Simulation summary

formula & symmetry & case & method & remark & result \\
\hline
InBP2 & R3m & (11-20) surface, 3.6 Å film & DFT-HSE06 & - & calculated band gap 1.66 eV \\
ordered Hf0.5Zr0.5TaSi & I4mm & (100) surface plane, 3.8 Å thick layer & DFT-r2SCAN & - & density of states within about 0.2 eV of the Fermi level 1.264 states/eV per atom \\
AgF2 & Pbcn & (010) surface plane, 10.6 Å thick layer & r2SCAN+rVV10+SOC & doubtful: it includes the strain energy of another functional's geometry & surface energy 0.97 J/m² \\
C4CuN4Ni & - & neutral C antisite on the N site in a sheet, 20-atom host supercell & DFT-HSE06 & - & calculated gap between filled and empty levels 1.325 eV; net spin moment of the cell 1 μB; largest spin moment on one atom 0.724 μB \\
C4NbW3 & Fmm2 & - & BEEF-vdW & - & density of states within about 0.4 eV of the Fermi level 0.384 states/eV per atom \\
Ag4Al & I4/m & (100) surface plane, 9.5 Å thick layer & EAM (force field) & - & surface energy 1.12 J/m² \\
ordered In0.4Al0.6P & Cm & neutral P vacancy defect (site 3 of 5), 30-atom host supercell & DFT-r2SCAN & - & mean outward shift of the defect site's first shell of neighbours -0.243 Å; largest shift of a host atom 0.408 Å \\
Ge7Si3C4 & Cm & neutral C vacancy (site 3 of 4), 42-atom cell & GFN1-xTB (tight binding) & - & density of states within about 0.4 eV of the Fermi level 0.244 states/eV per atom \\
PbSnSe2 & R3m & sheet, 1 layer & r2SCAN+rVV10 & - & calculated band gap 0.94 eV \\
BaMg2AuSi & I4mm & Zn substituting for Au, 1 in 5 & rMS-RPBEl & - & density of states within about 0.4 eV of the Fermi level 0.407 states/eV per atom \\
Hg3Te7Zn4 & Cm & Al-on-Zn substitution (site 1 of 4), 1 in every 12 substituted & r2SCAN+SOC & doubtful: it includes the strain energy of another functional's geometry & substitution energy 0.92 eV \\
IrNb2S6 & C2/m & - & vdW-DF & doubtful: it includes the strain energy of another functional's geometry & formation energy -0.92 eV per atom \\
Al2GaN6Sc3 & Pm & neutral Sc antisite on the Al site (site 2 of 2), 24-atom host supercell & DFT-PBEsol & - & calculated widest gap near the Fermi level 0.676 eV; calculated gap between filled and empty levels 0.676 eV \\
GeLa2Zn & Fm-3m & neutral Zn antisite on the La site, 32-atom host supercell & DFT-r2SCAN & doubtful: the average over energy may be far from the value at the Fermi level itself, and can even change the other way & density of states within about 0.4 eV of the Fermi level 0.656 states/eV per atom \\
HLiPd & P4/mmm & (110) surface plane, 15.6 Å thick layer & DFT-HSE06 & doubtful: it includes the strain energy of another functional's geometry & surface energy 0.89 J/m² \\
Pd2In & Pnma & (010) surface, 10.4 Å film & DFT-HSE06 & - & calculated band gap 0.00 eV \\